crystal & symmetry & system & method & remark & result \\
\hline
Pb$_2$HfZrO$_6$ & P4mm & +1.6% biaxial strain parallel to (110), zero out-of-plane strain & DFT-r2SCAN & - & ΔE vs. the undeformed cell 6.655 meV per atom; mean biaxial stress (tension positive) 4.751 GPa \\
Ti5SnN6 & C2/m & +3% biaxial strain in the (001) plane & GFN1-xTB (tight binding) & - & ΔE vs. the undeformed cell 16.97 meV per atom; mean biaxial stress (tension positive) 8.451 GPa \\
CdHfSi$_2$O$_7$ & C2 & -2.4% biaxial strain parallel to (100), zero out-of-plane strain & PET-OMat-S (machine-learned potential) & - & ΔE vs. the undeformed cell 15.39 meV per atom; mean biaxial stress (tension positive) -8.523 GPa \\
beta-Si$_3$N$_4$ & P6$_3$/m & (11-20) in-plane biaxial strain of +2% & DFT-PBEsol & doubtful & ΔE vs. the undeformed cell 11.84 meV per atom \\
AgIn & P-6m2 & (0001) in-plane biaxial strain of +4.5% & DFT-PBEsol & doubtful & ΔE vs. the undeformed cell 21.18 meV per atom \\
NiCu$_5$Al$_2$ & R-3m & (11-20) in-plane biaxial strain of -2% & EAM (force field) & - & ΔE vs. the undeformed cell 7.149 meV per atom; mean biaxial stress (tension positive) -4.555 GPa \\
tetragonal BaTiO3 & P4mm & +2% biaxial strain in the (001) plane & CHGNet 0.3.0+D3(BJ) (machine-learned potential) & - & ΔE vs. the undeformed cell 8.102 meV per atom; mean biaxial stress (tension positive) 4.669 GPa \\
Cd$_4$Zn$_2$Se$_3$Te$_3$ & Cm & uniaxially strained by -1.2% along [010] & PET-OMAD-S+D3(BJ) (machine-learned potential) & - & ΔE vs. the undeformed cell 0.614 meV per atom; axial stress under uniaxial loading (tensile positive) -0.571 GPa \\